{"formula": "orthorhombic KCd2", "sg": "Imma", "case": "temperature: 100", "xc": "self-consistent phonons (a learned potential corrected by r²SCAN, on DFT's structure as the potential relaxed it when warm)", "static ω_min in the supercell (SCPH, r2SCAN-corrected ML potential, T = 100 K) [cm⁻¹]": 23, "lowest cell-doubling ω_static (SCPH, 100 K, r2SCAN-corrected MLP) [cm⁻¹]": 25, "lowest static optical phonon frequency at Γ (SCPH, r²SCAN-corrected potential, 100 K) [cm⁻¹]": 47, "anharmonicity score σ^A at 100 K from SCPH using an r2SCAN-corrected MLIP": 0.23, "mean atomic volume at 100 K by SCPH with an r²SCAN-corrected machine-learned force field [A^3/atom]": 31.54, "SCPH lattice vibrational free energy at 100 K (r2SCAN-corrected machine-learned force field) [meV/atom]": 2.5}